First-principles data

| compound | system | method | remark | isotropic part of the fluorine-19 hyperfine coupling [MHz] | ¹⁹F axial hyperfine parameter (A∥ − a_iso)/2 [MHz] | N↑ − N↓ in the atom's Voronoi cell [electrons] |
|---|---|---|---|---|---|---|
| sapphire (aluminium oxide) | complex of a nitrogen-for-oxygen substitution and a fluorine-for-oxygen substitution, charge -1, spin 1/2, about C1 symmetry, nucleus: F with 3 Al at 1.75 to 2.10 Å, part of the defect, 2.41 Å from the atom with the most spin | DD-PBE0 on HSE06 geometries | this charge is never the stable one | 1898 | 101 | 0.153 |